Computed values

LDA on r²SCAN+rVV10 geometries gives a shorted capacitor of polar (Pca21) Hf0.5Zr0.5O2 (001) between W(110) electrodes (8 cation planes thick, ordered alloy, bcc W strained to fit the film, abrupt single-domain model, polarization counted from cubic fluorite, with 1 O added for each outermost cation at its top interface, at the bottom electrode) (remark: the same calculation in r2SCAN+rVV10 missed its lab check; includes any change in the interface's bonding) a Φ$_{n}$(P away from electrode) − Φ$_{n}$(P toward electrode) of -0.36 eV.

PBEsol with a finer k-mesh on r²SCAN+rVV10 geometries predicts that a shorted metal-ferroelectric-metal structure of Pca2_1 Hf$_{0.5}$Zr$_{0.5}$O$_{2}$(001) with Mo(110) as top and bottom electrodes (8 cation planes thick, ordered alloy, bcc Mo strained to fit the film, abrupt single-domain model, polarization counted from cubic fluorite, with 1/2 O added for each outermost cation at its top interface, at the bottom electrode) (remark: the same calculation in r2SCAN+rVV10 missed its lab check; includes any change in the interface's bonding) has a Φ$_{n}$(P away from electrode) − Φ$_{n}$(P toward electrode) of 0.19 eV.